DFT results

compound & space group & system & method & lowest optical phonon at the zone centre (negative if imaginary) [cm⁻¹] \\
\hline
AgNiGaAl & P4mm & - & DFT-HSE06 & 67.27 \\
Al1 As5 Ga1 In2 Sb1 & Cm, monoclinic & +4.5% uniaxial strain along [001], other dimensions held & SevenNet-0 (machine-learned potential) & 34.69 \\